Simulation summary

* Ba(ClO4)2 [Fddd]: r²SCAN highest polar longitudinal frequency 1266 cm-1
* GaSnO$_{4}$B [Pnma]: r²SCAN mean on site force constant (Ga) 292 N/m, mean on site force constant (Sn) 163 N/m, mean on site force constant (B) 608 N/m, mean on site force constant (O) 309 N/m
* α-GeTe, negative charge carriers (e⁻): r2SCAN + SOC (remark: The undoped crystal's own electrons and holes change the coefficient by 10 μV/K or more up to 10¹⁸ per cm³ at 600 K and up to 10¹⁹ at 900 K, and the second set's often at heavier doping and lower temperature too. Those values hang on the gap, and on giving electrons and holes the same relaxation time. r2SCAN usually makes a gap too narrow. HSE06 gives these bands a gap of 0.61 eV) highest power factor over relaxation time (300 K) 55 ×10¹⁰ W/(m K² s), highest power factor over relaxation time (600 K) 190 ×10¹⁰ W/(m K² s), highest power factor over relaxation time (900 K) 370 ×10¹⁰ W/(m K² s)
* Bi$_{6}$GeTe$_{10}$ [R$\bar{3}$m]: r2SCAN+rVV10 nearest neighbours (Ge–Te) 3.01 Å, nearest neighbours (Bi–Te) 3.06 Å
* SnInF$_{3}$ [Cmc2$_{1}$]: r2SCAN+rVV10 (remark: has imaginary modes; without LO-TO splitting) highest zone-center phonon 373 cm-1
* RhNaRb$_{2}$F$_{6}$ [Fm$\bar{3}$m], T = 300 K: r²SCAN frequency below which heat is carried (50%) 51 cm-1, frequency below which heat is carried (90%) 104 cm-1
* omeiite (OsAs$_{2}$), T = 600 K: r²SCAN cubic forces at classical thermal displacements percent of harmonic 16, four phonon percent of heat carrying phonons scattering 7, tunnelling percent of conductivity 1
* V$_{2}$Ba$_{3}$O$_{8}$ [R$\bar{3}$m]: r²SCAN static dielectric constant 19 [expt.: static permittivity 13 (ceramic, at microwave frequency)]